Calculated properties

Within DFT (LDA), PtHfSSe3 [Pm, No. 6] is found to have a bulk modulus B_0 of 51 GPa.
ordered PtSi0.5Ge0.5 [Pmc2_1, No. 26] was studied in MACE-MPA-0 (machine-learned potential), where its bulk modulus B_0 equals 166 GPa.